Simulation summary

[optB88-vdW//r²SCAN+rVV10] clean Ru(0001), reaction Hf(OtBu)4 → C16H35HfO4* + H* (by C-H scission; Hf(OtBu)4 = tetrakis(tert-butoxo)hafnium) at a full inhibitor layer of trimethoxy(propyl)silane (bound by Si(nPr)(OMe)3 → SiC6H15O3* + ½ H2; 1.9 per nm²), 1.57 nm² of surface per supercell (remark: not checked against measurements; the inhibitors move aside, over an unknown barrier): reaction energy (from the separated reactants to the adsorbed products) = -0.28 eV